Relaxed structures from a DFT study of interstitial Zn at the perfect screw dislocation in Si (Fd-3m)

They can include metastable forms and reference structures, such as a clean host or a free molecule. Learned potentials proposed many of the starting structures, and made any amorphous part.

The defect in the dipole's cell (Si576Zn, charge +1), relaxed in r2SCAN:
577
Lattice="20.3435 -18.8596 1.9249 19.8426 18.8596 -1.9245 0 0 15.3992" pbc="T T T"
Si 28.889 9.813 -0.964
Si 13.284 8.963 -0.685
Si 26.655 9.07 -0.735
Si 13.277 6.608 -0.621
Si 24.412 13.01 -0.58
Si 17.76 5.876 -0.46
Si 24.433 5.929 -0.538
Si 19.978 6.683 -0.451
Si 19.972 9.04 -0.495
Si 15.502 9.773 -0.55
Si 22.193 9.844 -0.539
Si 15.504 12.131 -0.516
Si 22.19 12.203 -0.487
Si 17.722 12.933 -0.444
Si 17.786 3.521 -0.316
Si 17.702 15.289 -0.31
Si 19.913 16.106 -0.292
Si 15.728 0.362 -0.023
Si 22.256 0.418 -0.032
Si 39.064 0.387 0.013
Si 19.856 18.458 -0.043
Si 13.564 -0.453 0.05
Si 5.599 0.444 0.08
Si 24.64 -3.491 0.403
Si 13.499 -2.812 0.362
Si 5.487 2.789 0.36
Si 34.512 3.469 0.381
Si 26.873 -2.7 0.549
Si 32.284 2.65 0.493
Si 11.315 -3.703 0.644
Si 7.717 3.513 0.61
Si 11.304 -6.022 0.716
Si 7.709 5.888 0.707
Si 30.016 6.648 0.827
Si 29.144 -9.028 0.927
Si 29.145 -6.663 0.852
Zn 29.013 0.094 0.925
Si 30.017 9.012 0.909
Si 9.052 -6.688 1.039
Si 9.925 9.019 0.976
Si 27.782 5.919 1.131
Si 9.924 6.655 1.054
Si 31.356 -5.884 1.193
Si 27.783 3.569 1.19
Si 12.161 9.763 1.194
Si 25.544 9.851 1.231
Si 31.342 -3.5 1.302
Si 14.408 5.841 1.347
Si 25.544 12.215 1.296
Si 6.764 -2.663 1.375
Si 12.2 2.678 1.352
Si 16.629 6.644 1.44
Si 23.32 6.706 1.401
Si 16.625 9.001 1.39
Si 23.317 9.064 1.368
Si 18.845 9.805 1.43
Si 14.38 12.914 1.397
Si 4.546 -3.486 1.497
Si 33.582 -2.801 1.539
Si 25.57 2.786 1.517
Si 14.421 3.484 1.495
Si 21.1 5.906 1.481
Si 18.84 12.161 1.474
Si 21.057 12.968 1.46
Si 10.282 -0.55 1.604
Si 18.91 2.736 1.641
Si 21.122 3.549 1.618
Si 21.032 15.323 1.603
Si 33.464 -0.46 1.823
Si 23.378 -0.378 1.918
Si 2.2 0.419 1.905
Si 12.4 0.354 1.885
Si 18.967 0.385 1.92
Si 25.564 0.439 1.871
Si 35.692 0.359 1.916
Si 16.766 -0.433 1.964
Si 6.679 -0.338 2.026
Si 19.159 -16.119 2.181
Si 21.37 -15.303 2.202
Si 21.279 -3.535 2.216
Si 16.826 -2.787 2.192
Si 21.349 -12.947 2.335
Si 19.088 -6.698 2.342
Si 14.614 -3.592 2.292
Si 23.492 -2.721 2.27
Si 35.648 2.704 2.259
Si 4.362 3.578 2.286
Si 16.877 -12.222 2.371
Si 23.567 -12.143 2.411
Si 16.872 -9.862 2.424
Si 23.567 -9.784 2.445
Si 19.095 -9.056 2.384
Si 14.626 -5.948 2.421
Si 21.307 -5.891 2.356
Si 14.651 -13.027 2.456
Si 25.793 -6.617 2.523
Si 10.152 -2.774 2.511
Si 12.409 -9.1 2.617
Si 25.787 -8.975 2.584
Si 12.411 -6.749 2.627
Si 28.048 -3.476 2.614
Si 31.148 3.463 2.555
Si 28.031 -5.849 2.718
Si 8.811 2.87 2.656
Si 31.146 5.833 2.685
Si 8.71 0.564 2.932
Si 28.893 9.818 2.888
Si 7.933 -5.868 3.03
Si 11.056 5.851 3.046
Si 32.509 -6.745 3.111
Si 28.907 2.825 3.093
Si 26.673 6.681 3.116
Si 26.667 9.048 3.119
Si 7.945 -3.499 3.152
Si 28.792 0.501 3.21
Si 11.057 3.484 3.186
Si 13.281 6.632 3.23
Si 13.279 8.992 3.165
Si 30.256 -2.758 3.278
Si 24.442 5.923 3.317
Si 15.503 9.779 3.299
Si 22.19 9.837 3.307
Si 15.5 12.136 3.331
Si 24.408 13 3.257
Si 17.753 5.869 3.387
Si 19.972 6.677 3.395
Si 19.969 9.034 3.353
Si 22.187 12.196 3.359
Si 17.718 12.94 3.405
Si 34.712 -3.59 3.456
Si 3.397 -2.717 3.477
Si 15.56 2.696 3.476
Si 17.775 3.512 3.528
Si 24.462 3.568 3.45
Si 17.699 15.296 3.539
Si 36.925 -2.784 3.554
Si 22.248 2.766 3.558
Si 19.909 16.109 3.56
Si 3.247 -0.376 3.818
Si 26.712 -0.362 3.833
Si 36.879 -0.43 3.785
Si 15.595 0.354 3.837
Si 22.304 0.415 3.829
Si 39.085 0.386 3.833
Si 19.844 18.46 3.824
Si 13.371 -0.461 3.933
Si 20.108 -0.402 3.858
Si 5.409 0.439 3.896
Si 32.501 0.355 3.885
Si 22.496 -16.09 4.102
Si 18.026 -15.345 4.135
Si 17.949 -3.569 4.13
Si 20.16 -2.754 4.112
Si 13.485 -2.806 4.21
Si 5.473 2.798 4.211
Si 34.523 3.486 4.25
Si 18.004 -12.988 4.276
Si 24.688 -12.927 4.338
Si 20.225 -12.18 4.268
Si 20.219 -9.822 4.311
Si 15.752 -6.729 4.333
Si 22.434 -6.659 4.306
Si 17.97 -5.926 4.261
Si 24.63 -3.495 4.261
Si 13.534 -12.251 4.431
Si 15.753 -9.087 4.365
Si 22.441 -9.018 4.356
Si 24.655 -5.855 4.407
Si 26.848 -2.69 4.404
Si 30.436 -0.595 4.352
Si 32.303 2.679 4.39
Si 26.91 -12.145 4.511
Si 13.534 -9.895 4.497
Si 26.911 -9.79 4.525
Si 11.254 -3.53 4.457
Si 7.657 3.688 4.497
Si 11.263 -5.906 4.551
Si 7.669 6.007 4.573
Si 29.151 -6.683 4.705
Si 30.017 6.645 4.678
Si 29.14 -9.042 4.774
Si 9.93 9.026 4.829
Si 30.018 9.01 4.756
Si 9.048 -6.676 4.894
Si 9.921 6.668 4.9
Si 31.408 -6.037 5.033
Si 27.795 5.892 5.022
Si 31.424 -3.722 5.12
Si 27.804 3.525 5.118
Si 12.165 9.76 5.072
Si 25.534 9.859 5.066
Si 25.532 12.217 5.14
Si 6.772 -2.695 5.195
Si 12.208 2.648 5.228
Si 14.405 5.83 5.193
Si 23.316 6.705 5.247
Si 16.625 9 5.237
Si 23.313 9.063 5.215
Si 4.551 -3.502 5.334
Si 14.427 3.468 5.347
Si 21.096 5.906 5.326
Si 16.626 6.64 5.289
Si 18.846 9.806 5.277
Si 18.843 12.164 5.319
Si 14.389 12.908 5.256
Si 21.062 12.973 5.307
Si 33.604 -2.812 5.392
Si 25.577 2.783 5.387
Si 21.041 15.33 5.448
Si 8.688 0.534 5.452
Si 18.905 2.737 5.483
Si 21.118 3.549 5.46
Si 33.684 -0.451 5.706
Si 6.571 -0.371 5.73
Si 18.972 0.384 5.733
Si 25.633 0.44 5.739
Si 16.779 -0.434 5.758
Si 23.425 -0.373 5.791
Si 2.204 0.419 5.8
Si 35.846 0.361 5.775
Si 12.29 0.323 5.877
Si 19.164 -16.123 6.023
Si 21.375 -15.312 6.046
Si 16.821 -2.785 6.03
Si 14.611 -3.595 6.136
Si 21.284 -3.53 6.073
Si 23.498 -2.717 6.131
Si 35.681 2.701 6.106
Si 4.359 3.577 6.14
Si 21.353 -12.955 6.182
Si 16.883 -12.212 6.225
Si 19.097 -9.051 6.237
Si 19.09 -6.694 6.196
Si 21.309 -5.887 6.209
Si 14.662 -13.017 6.321
Si 23.572 -12.153 6.261
Si 16.876 -9.855 6.276
Si 23.565 -9.796 6.295
Si 14.628 -5.95 6.262
Si 12.405 -9.093 6.44
Si 25.791 -9.015 6.43
Si 12.405 -6.735 6.429
Si 25.786 -6.653 6.369
Si 28.015 -3.515 6.441
Si 8.819 2.756 6.364
Si 31.128 3.475 6.427
Si 10.16 -2.884 6.502
Si 31.136 5.846 6.545
Si 28.014 -5.878 6.564
Si 28.888 9.815 6.733
Si 10.259 -0.579 6.781
Si 30.423 -0.629 6.788
Si 7.916 -5.866 6.885
Si 11.04 5.845 6.889
Si 26.646 6.732 6.944
Si 32.517 -6.751 7.01
Si 7.913 -3.5 7.029
Si 30.272 -2.936 6.98
Si 11.026 3.477 7.008
Si 13.287 8.956 7.016
Si 26.652 9.08 6.955
Si 28.92 2.744 7.05
Si 13.278 6.603 7.078
Si 24.41 13.013 7.109
Si 17.758 5.877 7.236
Si 24.433 5.929 7.165
Si 19.975 6.684 7.242
Si 19.97 9.042 7.202
Si 15.505 9.769 7.151
Si 22.192 9.845 7.155
Si 15.508 12.127 7.184
Si 22.188 12.205 7.21
Si 34.724 -3.597 7.308
Si 3.414 -2.715 7.318
Si 15.574 2.706 7.332
Si 24.447 3.573 7.303
Si 17.725 12.932 7.256
Si 36.932 -2.786 7.413
Si 22.233 2.769 7.405
Si 17.783 3.522 7.377
Si 17.707 15.287 7.391
Si 19.917 16.105 7.408
Si 32.444 0.318 7.603
Si 13.561 -0.453 7.744
Si 3.374 -0.372 7.677
Si 20.066 -0.401 7.699
Si 36.907 -0.436 7.677
Si 15.723 0.363 7.667
Si 22.269 0.416 7.664
Si 39.086 0.389 7.704
Si 19.861 18.458 7.657
Si 26.671 -0.37 7.751
Si 5.598 0.444 7.778
Si 22.491 -16.087 7.96
Si 18.045 -15.337 7.983
Si 17.938 -3.564 7.977
Si 20.148 -2.752 7.96
Si 28.802 0.532 8.001
Si 18.015 -12.983 8.124
Si 20.233 -12.177 8.115
Si 17.962 -5.921 8.111
Si 24.643 -3.5 8.111
Si 13.498 -2.812 8.059
Si 5.486 2.788 8.059
Si 34.532 3.471 8.086
Si 24.69 -12.926 8.198
Si 20.224 -9.82 8.16
Si 15.75 -9.082 8.216
Si 22.444 -9.017 8.204
Si 15.743 -6.724 8.185
Si 22.438 -6.659 8.156
Si 32.314 2.649 8.208
Si 13.525 -12.232 8.283
Si 13.522 -9.867 8.345
Si 24.66 -5.859 8.253
Si 11.314 -3.702 8.341
Si 26.866 -2.695 8.264
Si 7.716 3.511 8.31
Si 26.904 -12.127 8.41
Si 26.908 -9.777 8.404
Si 11.304 -6.021 8.414
Si 7.709 5.885 8.407
Si 30.013 6.673 8.531
Si 29.145 -9.038 8.629
Si 29.149 -6.675 8.556
Si 30.019 9.031 8.61
Si 9.052 -6.686 8.736
Si 9.927 9.012 8.679
Si 27.761 6.003 8.847
Si 9.924 6.65 8.756
Si 31.38 -5.948 8.895
Si 27.752 3.679 8.915
Si 12.166 9.744 8.902
Si 25.533 9.874 8.916
Si 31.388 -3.592 8.986
Si 14.408 5.842 9.049
Si 25.538 12.231 8.987
Si 6.763 -2.663 9.073
Si 12.2 2.678 9.051
Si 16.629 6.644 9.14
Si 23.311 6.713 9.095
Si 16.625 9.001 9.091
Si 23.312 9.072 9.064
Si 18.846 9.805 9.13
Si 14.386 12.906 9.1
Si 4.544 -3.483 9.191
Si 33.603 -2.813 9.236
Si 25.567 2.787 9.229
Si 14.421 3.484 9.195
Si 21.092 5.91 9.175
Si 18.84 12.161 9.176
Si 21.057 12.968 9.16
Si 10.282 -0.549 9.302
Si 18.902 2.738 9.336
Si 21.112 3.553 9.31
Si 21.031 15.323 9.305
Si 33.557 -0.462 9.508
Si 23.348 -0.373 9.635
Si 2.204 0.419 9.606
Si 12.401 0.354 9.582
Si 18.953 0.386 9.604
Si 25.527 0.432 9.599
Si 35.759 0.36 9.607
Si 16.756 -0.432 9.653
Si 6.676 -0.337 9.726
Si 19.167 -16.119 9.878
Si 21.375 -15.302 9.901
Si 21.277 -3.534 9.916
Si 16.823 -2.785 9.889
Si 21.351 -12.946 10.034
Si 19.088 -6.697 10.042
Si 14.612 -3.589 9.991
Si 23.487 -2.715 9.97
Si 35.674 2.705 9.956
Si 4.362 3.578 9.986
Si 16.884 -12.218 10.072
Si 23.568 -12.143 10.111
Si 16.876 -9.859 10.124
Si 23.568 -9.784 10.145
Si 19.097 -9.054 10.084
Si 14.627 -5.944 10.12
Si 21.306 -5.889 10.056
Si 14.661 -13.024 10.16
Si 25.792 -6.62 10.224
Si 10.152 -2.772 10.209
Si 31.158 3.495 10.237
Si 12.412 -9.09 10.317
Si 25.787 -8.977 10.286
Si 12.413 -6.742 10.327
Si 28.044 -3.483 10.305
Si 28.029 -5.855 10.416
Si 8.811 2.869 10.357
Si 31.153 5.858 10.381
Si 28.833 0.568 10.514
Si 8.709 0.563 10.632
Si 28.89 9.834 10.588
Si 7.933 -5.863 10.727
Si 11.057 5.849 10.748
Si 32.521 -6.771 10.822
Si 28.911 2.885 10.759
Si 26.633 6.764 10.8
Si 26.648 9.107 10.814
Si 7.945 -3.495 10.851
Si 30.28 -2.819 10.901
Si 11.058 3.483 10.887
Si 13.283 6.63 10.937
Si 13.279 8.991 10.877
Si 24.428 5.94 11.013
Si 15.505 9.777 11.003
Si 22.189 9.84 11.007
Si 15.5 12.134 11.037
Si 24.408 13 10.959
Si 24.438 3.582 11.141
Si 17.752 5.87 11.088
Si 19.971 6.678 11.095
Si 19.968 9.035 11.053
Si 22.187 12.198 11.06
Si 17.719 12.939 11.109
Si 34.72 -3.597 11.157
Si 3.397 -2.718 11.178
Si 15.558 2.697 11.176
Si 17.773 3.513 11.228
Si 17.697 15.296 11.246
Si 36.931 -2.788 11.256
Si 22.226 2.775 11.254
Si 19.908 16.108 11.264
Si 3.245 -0.377 11.522
Si 20.065 -0.403 11.547
Si 36.898 -0.434 11.494
Si 26.812 -0.3 11.518
Si 15.595 0.356 11.535
Si 22.24 0.423 11.512
Si 32.582 0.378 11.52
Si 39.097 0.385 11.539
Si 19.84 18.459 11.536
Si 13.372 -0.458 11.632
Si 5.408 0.439 11.598
Si 30.5 -0.589 11.701
Si 22.497 -16.09 11.802
Si 18.043 -15.341 11.835
Si 17.945 -3.569 11.829
Si 20.154 -2.753 11.809
Si 13.486 -2.803 11.91
Si 5.473 2.798 11.911
Si 34.541 3.494 11.938
Si 18.013 -12.983 11.975
Si 24.688 -12.927 12.039
Si 20.232 -12.174 11.968
Si 20.224 -9.816 12.011
Si 15.753 -6.724 12.033
Si 22.442 -6.647 12.005
Si 17.97 -5.924 11.96
Si 24.646 -3.464 11.953
Si 13.542 -12.237 12.128
Si 15.757 -9.081 12.064
Si 22.446 -9.009 12.056
Si 24.665 -5.832 12.104
Si 26.87 -2.643 12.092
Si 32.325 2.69 12.054
Si 26.91 -12.146 12.211
Si 13.539 -9.885 12.196
Si 26.911 -9.791 12.225
Si 11.255 -3.525 12.157
Si 7.657 3.688 12.197
Si 11.264 -5.898 12.251
Si 7.669 6.008 12.273
Si 29.15 -6.685 12.402
Si 30.015 6.666 12.368
Si 29.141 -9.043 12.473
Si 9.929 9.029 12.53
Si 30.02 9.025 12.453
Si 9.048 -6.664 12.594
Si 9.921 6.67 12.601
Si 31.405 -6.033 12.725
Si 27.763 3.645 12.728
Si 27.767 5.979 12.67
Si 31.415 -3.715 12.802
Si 12.159 9.778 12.777
Si 25.53 9.869 12.78
Si 25.53 12.224 12.849
Si 6.773 -2.695 12.895
Si 12.21 2.648 12.93
Si 14.407 5.828 12.897
Si 23.31 6.711 12.949
Si 16.626 8.999 12.94
Si 23.31 9.069 12.918
Si 4.552 -3.502 13.036
Si 21.093 5.908 13.028
Si 16.628 6.639 12.992
Si 18.847 9.805 12.979
Si 18.844 12.163 13.022
Si 14.382 12.915 12.957
Si 21.063 12.972 13.009
Si 33.596 -2.812 13.083
Si 25.568 2.8 13.063
Si 14.429 3.467 13.05
Si 8.69 0.534 13.153
Si 18.9 2.738 13.185
Si 21.11 3.553 13.163
Si 21.042 15.329 13.15
Si 33.675 -0.451 13.391
Si 6.572 -0.371 13.431
Si 18.961 0.385 13.438
Si 25.547 0.435 13.356
Si 16.773 -0.434 13.462
Si 23.346 -0.361 13.459
Si 2.201 0.416 13.507
Si 35.84 0.36 13.473
Si 12.294 0.323 13.58
Si 19.169 -16.123 13.726
Si 21.379 -15.311 13.749
Si 16.821 -2.784 13.731
Si 14.611 -3.592 13.836
Si 21.283 -3.528 13.769
Si 23.492 -2.702 13.818
Si 35.676 2.702 13.804
Si 4.359 3.578 13.842
Si 21.355 -12.954 13.883
Si 16.888 -12.208 13.923
Si 19.1 -9.048 13.936
Si 19.091 -6.692 13.895
Si 21.309 -5.884 13.908
Si 14.668 -13.01 14.016
Si 23.574 -12.15 13.961
Si 16.879 -9.851 13.975
Si 23.567 -9.793 13.994
Si 14.629 -5.947 13.961
Si 28.406 0.552 14.044
Si 12.407 -9.084 14.138
Si 25.792 -9.009 14.127
Si 12.406 -6.728 14.128
Si 25.788 -6.646 14.064
Si 28.007 -3.506 14.112
Si 8.82 2.756 14.063
Si 31.134 3.472 14.081
Si 10.161 -2.883 14.203
Si 30.442 -0.602 14.194
Si 31.132 5.843 14.228
Si 28.014 -5.869 14.256
Si 10.262 -0.578 14.483
Si 7.916 -5.863 14.588
Si 30.246 -2.884 14.632
Si 28.884 2.804 14.575
Si 11.04 5.846 14.589
Si 32.503 -6.725 14.718
Si 7.915 -3.498 14.73
Si 11.026 3.478 14.708
Si 26.651 6.719 14.651
Si 34.707 -3.589 15.01
Si 3.415 -2.718 15.021
Si 15.577 2.703 15.035
Si 24.445 3.573 14.99
Si 36.918 -2.783 15.116
Si 22.232 2.769 15.104
Si 32.392 0.327 15.268
Si 3.376 -0.374 15.38
Si 20.058 -0.4 15.407
Si 26.629 -0.388 15.361
Si 36.875 -0.432 15.391
Si 22.491 -16.088 15.663
Si 18.043 -15.338 15.684
Si 17.939 -3.564 15.677
Si 20.15 -2.752 15.659
Si 18.014 -12.982 15.824
Si 20.232 -12.176 15.815
Si 17.962 -5.922 15.81
Si 24.69 -12.925 15.898
Si 20.224 -9.819 15.859
Si 15.749 -9.083 15.915
Si 22.445 -9.014 15.903
Si 15.743 -6.725 15.884
Si 22.44 -6.656 15.854
Si 24.663 -5.853 15.948
Si 13.522 -12.232 15.976
Si 13.52 -9.867 16.042
Si 26.905 -12.124 16.109
Si 26.909 -9.772 16.102
